crystal, symmetry, system, functional, remark, result
Ru2B3, P63/mmc, -, RPBE, not checked against measurements, "specific Sharvin conductance, (0001) plane 0.345 ×10¹⁵ S/m²; specific Sharvin conductance, (10-10) plane 0.497 ×10¹⁵ S/m²; specific Sharvin conductance, (11-20) plane 0.529 ×10¹⁵ S/m²; specific Sharvin conductance, (10-11) plane 0.509 ×10¹⁵ S/m²; orientation-averaged ballistic conductance per unit area 0.500 ×10¹⁵ S/m²"
AgMo6Se8, R-3, r2SCAN structure, DFT (r2SCAN), -, "specific Sharvin conductance, (0001) plane 0.197 ×10¹⁵ S/m²; specific Sharvin conductance, (10-10) plane 0.192 ×10¹⁵ S/m²; specific Sharvin conductance, (11-20) plane 0.188 ×10¹⁵ S/m²; specific Sharvin conductance, (10-11) plane 0.189 ×10¹⁵ S/m²"
C14 Mg2Ca, -, structure optimized with r2SCAN, hybrid DFT (HSE06), -, "specific Sharvin conductance, (0001) plane 0.430 ×10¹⁵ S/m²; specific Sharvin conductance, (10-10) plane 0.420 ×10¹⁵ S/m²; specific Sharvin conductance, (11-20) plane 0.439 ×10¹⁵ S/m²; specific Sharvin conductance, (10-11) plane 0.442 ×10¹⁵ S/m²"
AgZr2, I4/mmm, structure optimized with r2SCAN, DFT (PBEsol), -, "specific Sharvin conductance, (001) plane 0.506 ×10¹⁵ S/m²; specific Sharvin conductance, (100) plane 0.477 ×10¹⁵ S/m²; specific Sharvin conductance, (110) plane 0.453 ×10¹⁵ S/m²; specific Sharvin conductance, (101) plane 0.474 ×10¹⁵ S/m²; specific Sharvin conductance, (111) plane 0.459 ×10¹⁵ S/m²"
AlTiCu2, Fm-3m, -, hybrid DFT (HSE06), not checked against measurements, "specific Sharvin conductance, (001) plane 0.601 ×10¹⁵ S/m²; specific Sharvin conductance, (110) plane 0.643 ×10¹⁵ S/m²; specific Sharvin conductance, (111) plane 0.687 ×10¹⁵ S/m²; orientation-averaged ballistic conductance per unit area 0.651 ×10¹⁵ S/m²"
AlNi2Lu2, Immm, "crystal structure from r²SCAN, cell edges a, b, c in order of increasing length", hybrid DFT (HSE06), -, "specific Sharvin conductance, (111) plane 0.586 ×10¹⁵ S/m²"
CuPt7, Fm-3m, -, RPBE, not checked against measurements, "specific Sharvin conductance, (001) plane 1.47 ×10¹⁵ S/m²; specific Sharvin conductance, (110) plane 1.46 ×10¹⁵ S/m²; specific Sharvin conductance, (111) plane 1.38 ×10¹⁵ S/m²; orientation-averaged ballistic conductance per unit area 1.47 ×10¹⁵ S/m²"
YPtGe, Pnma, "r2SCAN structure, axes b < a < c", LAK, -, "specific Sharvin conductance, (001) plane 0.338 ×10¹⁵ S/m²; specific Sharvin conductance, (100) plane 0.386 ×10¹⁵ S/m²; specific Sharvin conductance, (010) plane 0.543 ×10¹⁵ S/m²; specific Sharvin conductance, (110) plane 0.500 ×10¹⁵ S/m²; specific Sharvin conductance, (101) plane 0.367 ×10¹⁵ S/m²; specific Sharvin conductance, (011) plane 0.506 ×10¹⁵ S/m²"
LaRhSn, P-62m, r2SCAN structure, DFT (r2SCAN), -, "specific Sharvin conductance, (0001) plane 0.414 ×10¹⁵ S/m²; specific Sharvin conductance, (10-10) plane 0.347 ×10¹⁵ S/m²; specific Sharvin conductance, (11-20) plane 0.350 ×10¹⁵ S/m²; specific Sharvin conductance, (10-11) plane 0.385 ×10¹⁵ S/m²"
Ga2PdLi, Fm-3m, structure optimized with r2SCAN, DFT (PBEsol), -, "specific Sharvin conductance, (001) plane 0.668 ×10¹⁵ S/m²; specific Sharvin conductance, (110) plane 0.676 ×10¹⁵ S/m²; specific Sharvin conductance, (111) plane 0.700 ×10¹⁵ S/m²"
GaV2C MAX phase, -, structure optimized with r2SCAN, DFT (PBEsol), -, "specific Sharvin conductance, (0001) plane 0.455 ×10¹⁵ S/m²; specific Sharvin conductance, (10-10) plane 0.688 ×10¹⁵ S/m²; specific Sharvin conductance, (11-20) plane 0.690 ×10¹⁵ S/m²; specific Sharvin conductance, (10-11) plane 0.687 ×10¹⁵ S/m²"
antiperovskite InLa3N, -, structure optimized with r2SCAN, r2SCAN+SOC, "without dispersion, so weakly bound layers or chains may lie too far apart", "specific Sharvin conductance, (001) plane 0.283 ×10¹⁵ S/m²; specific Sharvin conductance, (110) plane 0.301 ×10¹⁵ S/m²; specific Sharvin conductance, (111) plane 0.311 ×10¹⁵ S/m²"
orthorhombic RuB2, -, "structure optimized with r2SCAN, axes chosen so that b > c > a", r2SCAN+SOC, -, "specific Sharvin conductance, (001) plane 0.305 ×10¹⁵ S/m²; specific Sharvin conductance, (100) plane 0.315 ×10¹⁵ S/m²; specific Sharvin conductance, (010) plane 0.471 ×10¹⁵ S/m²; specific Sharvin conductance, (110) plane 0.348 ×10¹⁵ S/m²; specific Sharvin conductance, (101) plane 0.325 ×10¹⁵ S/m²; specific Sharvin conductance, (011) plane 0.402 ×10¹⁵ S/m²"
AuScGe, P63mc, structure optimized with r2SCAN, r2SCAN+SOC, "its Fermi surface is small, so slight doping could change this greatly", "specific Sharvin conductance, (0001) plane 0.0448 ×10¹⁵ S/m²; specific Sharvin conductance, (10-10) plane 0.0482 ×10¹⁵ S/m²; specific Sharvin conductance, (11-20) plane 0.0475 ×10¹⁵ S/m²; specific Sharvin conductance, (10-11) plane 0.0485 ×10¹⁵ S/m²"
Co2ZrSi2, I4/mmm, -, LAK, not checked against measurements, "specific Sharvin conductance, (001) plane 0.700 ×10¹⁵ S/m²; specific Sharvin conductance, (100) plane 0.485 ×10¹⁵ S/m²; specific Sharvin conductance, (110) plane 0.464 ×10¹⁵ S/m²; specific Sharvin conductance, (101) plane 0.517 ×10¹⁵ S/m²; specific Sharvin conductance, (111) plane 0.492 ×10¹⁵ S/m²; orientation-averaged ballistic conductance per unit area 0.562 ×10¹⁵ S/m²"
1T-TiTe2, P-3m1, r2SCAN structure, LAK, "without dispersion, so weakly bound layers or chains may lie too far apart; the lattice has imaginary phonons at 295 K in one or more functionals", "specific Sharvin conductance, (0001) plane 0.0691 ×10¹⁵ S/m²; specific Sharvin conductance, (10-10) plane 0.235 ×10¹⁵ S/m²; specific Sharvin conductance, (11-20) plane 0.240 ×10¹⁵ S/m²; specific Sharvin conductance, (10-11) plane 0.217 ×10¹⁵ S/m²"
Rh3Ti, Pm-3m, -, r2SCAN+SOC, not checked against measurements, "specific Sharvin conductance, (001) plane 1.05 ×10¹⁵ S/m²; specific Sharvin conductance, (110) plane 1.04 ×10¹⁵ S/m²; specific Sharvin conductance, (111) plane 1.06 ×10¹⁵ S/m²; orientation-averaged ballistic conductance per unit area 1.05 ×10¹⁵ S/m²"
Sn3Zr5, P63/mcm, structure optimized with r2SCAN, LAK, -, "specific Sharvin conductance, (0001) plane 0.307 ×10¹⁵ S/m²; specific Sharvin conductance, (10-10) plane 0.206 ×10¹⁵ S/m²; specific Sharvin conductance, (11-20) plane 0.209 ×10¹⁵ S/m²; specific Sharvin conductance, (10-11) plane 0.280 ×10¹⁵ S/m²"
Au2Sc, I4/mmm, structure optimized with r2SCAN, r2SCAN+SOC, -, "specific Sharvin conductance, (001) plane 0.378 ×10¹⁵ S/m²; specific Sharvin conductance, (100) plane 0.445 ×10¹⁵ S/m²; specific Sharvin conductance, (110) plane 0.491 ×10¹⁵ S/m²; specific Sharvin conductance, (101) plane 0.452 ×10¹⁵ S/m²; specific Sharvin conductance, (111) plane 0.480 ×10¹⁵ S/m²"
YZn12, I4/mmm, r2SCAN structure, DFT (PBEsol), -, "specific Sharvin conductance, (001) plane 0.586 ×10¹⁵ S/m²; specific Sharvin conductance, (100) plane 0.391 ×10¹⁵ S/m²; specific Sharvin conductance, (110) plane 0.410 ×10¹⁵ S/m²; specific Sharvin conductance, (101) plane 0.545 ×10¹⁵ S/m²; specific Sharvin conductance, (111) plane 0.520 ×10¹⁵ S/m²"
TaRuSi, Ima2, "r2SCAN structure, axes c < a < b", DFT (PBEsol), -, "specific Sharvin conductance, (001) plane 0.170 ×10¹⁵ S/m²; specific Sharvin conductance, (100) plane 0.460 ×10¹⁵ S/m²; specific Sharvin conductance, (010) plane 0.197 ×10¹⁵ S/m²; specific Sharvin conductance, (110) plane 0.406 ×10¹⁵ S/m²; specific Sharvin conductance, (101) plane 0.334 ×10¹⁵ S/m²; specific Sharvin conductance, (011) plane 0.185 ×10¹⁵ S/m²"
HfCuSi, Pnma, "r2SCAN structure, axes b < a < c", LAK, -, "specific Sharvin conductance, (111) plane 0.397 ×10¹⁵ S/m²"
SnAu2Sc2, P4/mbm, structure optimized with r2SCAN, DFT (PBEsol), -, "specific Sharvin conductance, (001) plane 0.633 ×10¹⁵ S/m²; specific Sharvin conductance, (100) plane 0.241 ×10¹⁵ S/m²; specific Sharvin conductance, (110) plane 0.233 ×10¹⁵ S/m²; specific Sharvin conductance, (101) plane 0.595 ×10¹⁵ S/m²; specific Sharvin conductance, (111) plane 0.564 ×10¹⁵ S/m²"
Pt5Ti3, Ibam, "structure optimized with r2SCAN, axes chosen so that b > c > a", hybrid DFT (HSE06), -, "specific Sharvin conductance, (001) plane 0.328 ×10¹⁵ S/m²; specific Sharvin conductance, (100) plane 0.410 ×10¹⁵ S/m²; specific Sharvin conductance, (010) plane 0.316 ×10¹⁵ S/m²; specific Sharvin conductance, (110) plane 0.398 ×10¹⁵ S/m²; specific Sharvin conductance, (101) plane 0.387 ×10¹⁵ S/m²; specific Sharvin conductance, (011) plane 0.339 ×10¹⁵ S/m²"